When V<sub>2</sub>MoCr<sub>3</sub> in Cmmm is calculated with r2SCAN, the unscreened plasma energy of free electrons is 5.71 eV, the least unscreened plasma energy over polarisations is 5.20 eV, the lowest plasmon is 10.68 eV, the sunlight absorbed by an opaque piece is 41 %, the daylight through a 10 nm film is 12 % and the width of hyperbolic range is 0.00 eV.
When CaBiF<sub>5</sub> in P2<sub>1</sub>/c is calculated with r2SCAN, the density is 5.69 g/cm³.
When CsRb<sub>3</sub>K<sub>4</sub>Br<sub>8</sub> in R-3m is calculated with r2SCAN+rVV10 shifted to the HSE06 gap, the refractive index at long wavelengths is 1.61, the electronic permittivity is 2.59, the refractive index at 589 nm is 1.63, the birefringence at long wavelengths is 0.002, the birefringence at 589 nm is 0.002 and the Abbe number is 38.
When C<sub>14</sub>H<sub>16</sub>CdN<sub>10</sub>O<sub>8</sub> in P-1 is calculated with HSE06, the computed band gap is 4.00 eV.
When Zr<sub>2</sub>VS<sub>4</sub> in C2/m is calculated with r2SCAN, the mean Bader basin volume (Zr) is 13.2 Å³, the mean Bader basin volume (V) is 10.6 Å³ and the mean Bader basin volume (S) is 24.2 Å³.
We ran HSE06 on Li2ZnGe in F-43m and found that its computed band gap is 0.36 eV.
When Na<sub>4</sub>PmTb<sub>3</sub>S<sub>8</sub> in R-3m is calculated with r2SCAN, the hole mass (in the ab plane) is 1.1 m_e and the hole mass (along c) is 1.6 m_e.
We ran r2SCAN on Y<sub>6</sub>In<sub>2</sub>N in Fm-3m and found that its unscreened plasma energy of free electrons is 2.49 eV, its lowest plasmon is 12.78 eV, its plasmonic quality −ε1/ε2 at 633 nm is 0.28, its sunlight absorbed by an opaque piece is 47 %, its daylight through a 10 nm film is 34 % and its mean interband ε2 from 800 to 2500 nm is 30.